r²SCAN+rVV10 gives the band of the bend of OH bonded to Hf and Si (one mode per cell) at the reacting site after the step O-HfCl3* + glycol → O-HfCl2(OCH2CH2OH)* + HCl (earlier: HfCl4 binds at O-H and loses Cl as HCl) on OH-terminated α-cristobalite SiO2(101) with 4.9 single Si-OH groups per nm² (slab model with a cell area of 1.6 nm²) (remark: such values missed their lab check in r2SCAN+rVV10; the product may have lower forms) a harmonic frequency ω of 1062 1/cm.